First-principles data

Compound, Space group, System, Functional, Remark, Result
Se₅Te, C2, -, DFT-LDA, doubtful: the gap is so narrow that the bands may be inverted, reciprocal of the direction-averaged inverse hole effective mass 0.178 m_0
SnGeO4, P2/c, -1% biaxial strain in the (001) plane, GGA-PBE, doubtful, reciprocal of the direction-averaged inverse hole effective mass 2.132 m_0
PtHfSSe₃, -, 2D slab, r²SCAN, -, reciprocal of the direction-averaged inverse hole effective mass 0.327 m_0
NaBS₂, P2₁/c, under biaxial strain of +1.5% in the (001) plane, GGA-PBEsol, -, "reciprocal of the direction-averaged inverse hole effective mass 0.736 m_0; ΔE vs. the undeformed cell 1.073 meV/atom; average in-plane normal stress (+ tensile, − compressive) 0.566 GPa"